Q: What does DFT-PBEsol give for Gd3NbO7 (space group Cmcm) (remark: has imaginary modes)?
A: The ε_∞ is 5.28, the n is 2.30, the optical birefringence is 0.059, the sub-bandgap reflectance is 0.155, the electronic contribution to the polarizability is 20.6 Å³ per formula unit and the wavenumber of the highest-lying longitudinal polar phonon is 687 1/cm.

Q: What does HSE06+SOC give for electrons in Ba10(PO4)6S (space group P-3)?
A: The Seebeck coefficient (1e+18 cm⁻³ doping, 900 K) is -659 μV K⁻¹, the Seebeck coefficient (1e+19 cm⁻³ doping, 900 K) is -461 μV K⁻¹, the Seebeck coefficient (1e+20 cm⁻³ doping, 900 K) is -264 μV K⁻¹ and the Seebeck coefficient (1e+21 cm⁻³ doping, 900 K) is -63 μV K⁻¹.

Task: estimate the HSE06+SOC result for electrons in SrV2O6 (space group P-31m).
Answer: maximum PF/τ at 300 K 22 ×10¹⁰ W/(m K² s), maximum PF/τ at 600 K 42 ×10¹⁰ W/(m K² s) and maximum PF/τ at 900 K 57 ×10¹⁰ W/(m K² s)

Q: What does DFT-r2SCAN give for In2PdSr (space group Cmcm, No. 63)?
A: The temperature coefficient of resistivity at 300 K is 0.34 % per K, the resistivity ρ at T = 77 K is 4.5 μΩ cm, the resistivity of a 8 nm nanowire along the most favorable of the three axes at 300 K is 32 μΩ cm, the current-weighted electron mean free path at 300 K is 9.2 nm, the Drude lifetime τ_D at T = 300 K is 12 fs and the electron thermal conductivity k_e at 300 K (WF law) is 34 W/mK.

Q: What does HSE06+SOC give for electrons as charge carriers in HfBa4O6 (space group R-3c, No. 167)?
A: The Seebeck coefficient (1e+18 cm⁻³ doping, 600 K) is -726 μV K⁻¹, the Seebeck coefficient (1e+19 cm⁻³ doping, 600 K) is -528 μV K⁻¹, the Seebeck coefficient (1e+20 cm⁻³ doping, 600 K) is -331 μV K⁻¹ and the Seebeck coefficient (1e+21 cm⁻³ doping, 600 K) is -141 μV K⁻¹.

Task: estimate the r2SCAN+SOC result for electrons as charge carriers in BiAlCdTe (space group R3m, No. 160) (remark: The undoped crystal's own electrons and holes change the coefficient by 10 μV/K or more up to 10¹⁸ per cm³ at 600 K and up to 10¹⁸ at 900 K, and the second set's often at heavier doping and lower temperature too. Those values hang on the gap, and on giving electrons and holes the same relaxation time. r2SCAN can close a real gap. HSE06 gives these bands a gap of 0.08 eV).
Answer: maximum PF/τ at 300 K 0.55 ×10¹⁰ W/(m K² s), maximum PF/τ at 600 K 2.5 ×10¹⁰ W/(m K² s) and maximum PF/τ at 900 K 7.1 ×10¹⁰ W/(m K² s)

Task: estimate the DFT-r2SCAN result for Er3BeCrS7 (space group P63) (at 300 K).
Answer: frequency at 50% cumulative lattice thermal conductivity for 100 nm grains 44 1/cm and frequency at 90% cumulative lattice thermal conductivity for 100 nm grains 199 1/cm

Q: What does DFT-r2SCAN give for MgNa4Si2Se6 (space group C2, No. 5)?
A: The ε_∞ is 4.70, the ionic contribution to the dielectric constant is 5.01, the n is 2.17, the optical birefringence is 0.128, the sub-bandgap reflectance is 0.136 and the electronic contribution to the polarizability is 40.4 Å³ per formula unit.

Q: What does r2SCAN+SOC give for free holes in La2SiO5 (space group C2/c, No. 15)?
A: The maximum PF/τ at 300 K is 8.1 ×10¹⁰ W/(m K² s), the maximum PF/τ at 600 K is 9.7 ×10¹⁰ W/(m K² s) and the maximum PF/τ at 900 K is 8.9 ×10¹⁰ W/(m K² s).

Q: What does DFT-r2SCAN give for Ti5P3 (space group P63/mcm)?
A: The enthalpy of formation is -1.21 eV/atom.

Q: What does r2SCAN+rVV10 give for Ga3CuAs2Te2 (space group P-4m2, No. 115) (at T = 600 K)?
A: The median mean free path Λ of thermal energy carriers is 41 nm, the median v_g (heat carriers) is 2.1 km/s and the median lifetime of heat-carrying phonons is 21 ps.

Task: estimate the r2SCAN+U+rVV10 result for Co3TeO8 (space group R-3m, No. 166).
Answer: vibrational contribution to the free energy at 50 K 82 meV per atom, vibrational contribution to the free energy at 100 K 81 meV per atom, vibrational contribution to the free energy at 200 K 76 meV per atom, vibrational contribution to the free energy at 298 K 65 meV per atom, vibrational contribution to the free energy at 600 K -1 meV per atom and vibrational contribution to the free energy at 1000 K -143 meV per atom